Simulation summary

| Compound | Symmetry | Case | Theory | Remark | Result | lab value |
|---|---|---|---|---|---|---|
| FeO6Sc2Sr | R-3, No. 148 | - | r²SCAN+SOC | - | computed band gap 0.62 eV | - |
| D03 AlFe3 | - | uniaxial strain ε = -3.6% along [111] | DFT (PBEsol) | - | computed band gap 0.00 eV | unstrained AlFe3 (Fm-3m): band gap = 0 eV (metallic, no gap) |
| BePbSe4Zn2 | P3m1, No. 156 | - | MACE-MPA-0 (machine-learned potential) | without LO-TO splitting | highest zone-center phonon frequency 448 cm⁻¹ | - |
| C7H3F2As | P21/m, No. 11 | - | HISS+SOC | - | computed band gap 3.13 eV | - |
| Al5BIn2N8 | Cm, No. 8 | - | r2SCAN meta-GGA | - | formation energy -0.98 eV per atom | - |
| Ne | Im-3m | - | rMS-RPBEl | - | mean electron effective mass 0.78 electron masses | Ne (solid, Fm-3m): electron mass = 0.5 m_e (from Wannier series of methyl iodide impurity, impurity absorption spectra) |
| Mg2S4Sn | P-3m1, No. 164 | - | r2SCAN meta-GGA | - | bulk modulus 55 GPa | - |
| FeNiPtTi | P4mm, No. 99 | - | MACE-MPA-0 (machine-learned potential) | - | elastic constant C11 183.1 GPa; elastic constant C12 224.4 GPa; elastic constant C13 134.2 GPa; elastic constant C33 275.8 GPa; elastic constant C44 74.50 GPa | - |
| CeNiSi | P63/mmc, No. 194 | - | DFT (PBEsol) | - | formation energy -0.73 eV per atom | - |
| CuMnZr2 | Immm, No. 71 | biaxially strained by +1.5% in the (001) plane | MACE-MPA-0 (machine-learned potential) | - | energy relative to the unstrained cell 3.979 meV/atom; mean in-plane stress, positive in tension 2.446 GPa | - |
| Al4BP5 | I-4m2, No. 119 | - | r2SCAN meta-GGA | - | formation energy -0.53 eV per atom | - |
| In2La6N | Fm-3m, No. 225 | - | TM | - | volume 29.3 Å³ per atom | - |
| TiPt2S2Se4 | Cm | +3% shear strain between [100] and [010] | optPBE-vdW | - | computed smallest direct gap 0.578 eV | - |
| ordered Hg0.8Zn0.2Se0.2Te0.8 | R3m, No. 160 | uniaxial strain ε = +1% along [0001] | Stillinger-Weber (force field) | - | energy relative to the unstrained cell 0.491 meV/atom; uniaxial stress, positive in tension 0.504 GPa | - |
| Sc4Ir3 | R-3m | -0.5% uniaxial strain along [11-20] | HSE06 hybrid DFT | - | volume 18.5 Å³ per atom | - |
| PtAgRu6 | P2/m | on the lattice of CoAgRu6 | r2SCAN meta-GGA | - | density of states within about 0.2 eV of the Fermi level 0.872 states/eV per atom; shear modulus (Hill average) 161.9 GPa; Young's modulus (Hill average) 414.9 GPa; Poisson's ratio (Hill average) 0.281; longitudinal speed of sound in a polycrystal 6.234 km/s; transverse speed of sound in a polycrystal 3.439 km/s | - |